MnFeGa<sub>2</sub> (Pmmm) by r2SCAN meta-GGA -> net magnetization 0.00 μB/atom
Rb2Sc2B2TeO10 (P21/c) by r2SCAN meta-GGA -> net magnetization 0.00 μB/atom
Ca<sub>2</sub>SnO<sub>4</sub> (Pbam) by r2SCAN meta-GGA -> net magnetization 0.00 μB/atom
La4Sb3Te (I4/mmm) by r2SCAN+rVV10 -> net magnetization 0.00 μB/atom
NaAlTe<sub>2</sub> (I4/mcm) by r2SCAN meta-GGA -> net magnetization 0.00 μB/atom
Cd<sub>16</sub>Be<sub>7</sub>RhO<sub>24</sub> (P1) by r2SCAN meta-GGA -> net magnetization 0.00 μB/atom
orthorhombic In<sub>2</sub>W<sub>3</sub>O<sub>12</sub> by HSE06 hybrid DFT -> net magnetization 0.00 μB/atom
ScGeSi (Cmcm) by r2SCAN meta-GGA -> net magnetization 0.00 μB/atom
Sr<sub>7</sub>Mg<sub>16</sub>NiP<sub>16</sub> (Cm) by GGA-PBEsol -> net magnetization 0.00 μB/atom
SrAs2O6 (P-31m) by HSE06 hybrid DFT -> net magnetization 0.00 μB/atom
Zn<sub>16</sub>Hf<sub>7</sub>WO<sub>32</sub> (C2/m) by r2SCAN meta-GGA (remark: the magnetic order is undecided) -> net magnetization 0.04 μB/atom
Hg<sub>2</sub>ZnTe<sub>2</sub>S (Cmc2<sub>1</sub>) by r2SCAN+rVV10 -> net magnetization 0.00 μB/atom
LiBa<sub>3</sub>N (C2/m) by r2SCAN meta-GGA -> net magnetization 0.00 μB/atom
ZnMnSi<sub>2</sub>O<sub>6</sub> (C2/c) by r2SCAN+rVV10 -> net magnetization 0.00 μB/atom
CuAl<sub>5</sub> (P4/mmm) by r2SCAN meta-GGA -> net magnetization 0.00 μB/atom
B27 TiSi by GGA-PBEsol -> net magnetization 0.00 μB/atom
KFeSiO<sub>4</sub> (P31c) by HSE06 hybrid DFT -> net magnetization 0.00 μB/atom
Pd<sub>4</sub>SnAs (Pnma) by r2SCAN meta-GGA -> net magnetization 0.00 μB/atom
LaY<sub>3</sub>Sc<sub>4</sub>O<sub>12</sub> (Pm) by HSE06 hybrid DFT -> net magnetization 0.00 μB/atom
PtGa (P6<sub>3</sub>/mmc) by GGA-PBEsol -> net magnetization 0.00 μB/atom
NiAs-type CuSn by r2SCAN+rVV10 -> net magnetization 0.00 μB/atom
Mg<sub>2</sub>CdS<sub>3</sub> (Fdd2) by r2SCANh -> net magnetization 0.00 μB/atom
Sc<sub>4</sub>C<sub>5</sub> (P2/m) by r2SCAN+rVV10 -> net magnetization 0.00 μB/atom
ThCr2Si2-type LaCo<sub>2</sub>P<sub>2</sub> (I4/mmm) by r2SCAN meta-GGA (remark: the magnetic order is undecided) -> net magnetization 0.00 μB/atom; vs experiment: saturation moment per atom 0.16 μB
TlBi3O4Cl2 (Amm2) by r2SCAN+rVV10 -> net magnetization 0.00 μB/atom
Zr<sub>2</sub>PbC MAX phase by r2SCAN+rVV10 -> net magnetization 0.00 μB/atom
LiCr<sub>3</sub>O<sub>8</sub> (Pnnm) by r2SCAN+U -> net magnetization 0.00 μB/atom
Cu<sub>3</sub>Al<sub>4</sub> (Ia-3d) by r2SCAN meta-GGA -> net magnetization 0.00 μB/atom
Hg<sub>4</sub>CdS<sub>5</sub> (I-4m2) by r2SCAN+rVV10 -> net magnetization 0.00 μB/atom
KErBr<sub>4</sub> (P2/c) by r2SCAN+rVV10 (remark: 4f moments left out) -> net magnetization 0.00 μB/atom
MoRu<sub>6</sub>Al<sub>5</sub> (Immm) by r2SCAN meta-GGA -> net magnetization 0.00 μB/atom
AgHf8Ti15O48 (Cm) by r2SCAN meta-GGA (remark: the magnetic order is undecided) -> net magnetization 0.01 μB/atom